DFT (PBEsol) gives tetragonal ordered Zr$_{0.5}$Ti$_{0.5}$O$_{2}$ (P-4m2, no. 115) (at 4 GPa) (remark: doubtful) a conduction-band effective mass of 0.97 m₀.

DFT (PBEsol) predicts that monoclinic CaZn$_{3}$O$_{4}$ (C2/m, no. 12) has a conduction-band effective mass of 0.24 m₀.

DFT (PBE) gives monoclinic Y$_{2}$HfGeO$_{7}$ (Cm, no. 8) (at 2.5 GPa) a conduction-band effective mass of 0.58 m₀.

DFT (PBE) gives cubic ordered BaHf$_{0.5}$Zr$_{0.5}$O$_{3}$ (Fm-3m, no. 225) (-2% biaxial strain in the (001) plane) a conduction-band effective mass of 0.45 m₀.

DFT (PBE) gives tetragonal ordered Ca$_{0.5}$Sr$_{0.5}$ZrO$_{3}$ (P4/mmm, no. 123) a conduction-band effective mass of 0.50 m₀.

DFT (PBE) predicts that monoclinic NbVO$_{5}$ (Cm, no. 8) has a conduction-band effective mass of 1.62 m₀.

DFT (PBEsol) predicts that Al3GaP4 (P-43m) (+1.6% biaxial strain in the (111) plane, other dimensions held) (remark: doubtful) has a conduction-band effective mass of 0.18 m₀.

r2SCAN+D3(BJ) predicts that trigonal TiSnS$_{4}$ (P3m1, no. 156) has a conduction-band effective mass of 0.89 m₀.

mBJ predicts that trigonal ordered Cd$_{0.2}$Zn$_{0.8}$S (P3m1, no. 156) (-2% biaxial strain in the (0001) plane) has a conduction-band effective mass of 0.43 m₀.

SCAN gives orthorhombic W$_{2}$TeO$_{9}$ (Cmmm, no. 65) (+4.5% shear strain between [100] and [001]) (remark: doubtful) a conduction-band effective mass of 0.26 m₀.

rev-vdW-DF2 gives rhombohedral InScAsCl (R3m, no. 160) (at 8 GPa) (remark: doubtful) a conduction-band effective mass of 1.32 m₀.

DFT (r2SCAN) gives orthorhombic ordered Mo$_{0.5}$W$_{0.5}$O$_{3}$ (Amm2, no. 38) (+0.8% biaxial strain in the (001) plane) a conduction-band effective mass of 0.44 m₀.

DFT (PBEsol) gives tetragonal Ca$_{2}$BiNbO$_{6}$ (I4/m, no. 87) a conduction-band effective mass of 0.62 m₀.

DFT (PBEsol) predicts that orthorhombic CsPbClI$_{2}$ (Pmmm, no. 47) has a conduction-band effective mass of 0.75 m₀.

LAK gives orthorhombic CuBiO$_{2}$ (Immm, no. 71) a conduction-band effective mass of 0.42 m₀.

RPBE gives tetragonal Ba$_{2}$LiScO$_{4}$ (P4/mmm, no. 123) (-0.5% biaxial strain in the (001) plane) a conduction-band effective mass of 0.54 m₀.

DFT (PBEsol) gives TaNbO5 (P21/m) a conduction-band effective mass of 0.61 m₀.

DFT (r2SCAN) predicts that orthorhombic Pb$_{2}$SbNbO$_{6}$ (Pmm2, no. 25) has a conduction-band effective mass of 0.50 m₀.

DFT (PBEsol) gives rhombohedral AgSbS$_{2}$ (R-3, no. 148) a conduction-band effective mass of 0.42 m₀.

revTPSS predicts that monoclinic ordered CuIn$_{0.5}$Al$_{0.5}$O$_{2}$ (P2/m, no. 10) has a conduction-band effective mass of 0.56 m₀.

DFT (PBEsol) predicts that GeSi7C8 (Pm) (on the lattice of SnSi7C8) has a conduction-band effective mass of 0.32 m₀.

DFT (PBE) predicts that monoclinic LiNbO$_{3}$ (C2/m, no. 12) (remark: doubtful: the k-points may have missed a band edge, or a crossing of bands) has a conduction-band effective mass of 2.71 m₀.

DFT (r2SCAN) predicts that orthorhombic Sc$_{2}$AlN$_{3}$ (Immm, no. 71) (+0.5% biaxial strain in the (001) plane) (remark: doubtful) has a conduction-band effective mass of 0.34 m₀.

r2SCAN+D3(BJ) predicts that rhombohedral ordered In$_{0.5}$Ga$_{0.5}$S$_{0.5}$Se$_{0.5}$ (R3m, no. 160) (+3% uniaxial strain along [11-20], other dimensions held) has a conduction-band effective mass of 0.15 m₀.